DFT results

With r2SCAN meta-GGA, we obtain for an O atom (bonded to 1 In and 2 Ga; 3.53 Å from the defect) at interstitial H (charge +1; as a hydroxyl; nearest metals In at 2.6 Å, In at 2.6 Å, In at 2.7 Å, In at 2.7 Å and In at 2.8 Å) in amorphous indium gallium zinc oxide with an atomic ratio of In:Ga:Zn = 5:1:3 (remark: such values missed their lab check; a learned potential made the glass) a C_Q(¹⁷O) of -4.27 MHz and an asymmetry parameter η of the electric field gradient tensor of 0.83.